According to DFT-r2SCAN, Ag4AlSn (space group P4/mmm) has a Re(ε) at 633 nm of -20 and an imaginary part of the relative permittivity at 633 nm of 24.